First-principles data

Within r²SCAN+rVV10, a top Fe atom (originally bonded to 5 O) carrying 3 OCH3 (the surface has 3 H on its O atoms) on clean (01-12)-oriented α-Fe2O3 slab (1.35 nm² cell) is found to have a net Bader charge on the Fe atom of 1.81 e, a total Bader charge of the ligands of -1.76 e, a Δz of the Fe atom (positive outward) of 1.65 Å, a shortest bond length between the Fe atom and the surface of 2.01 Å and a no. of Fe-surface bonds left of 2.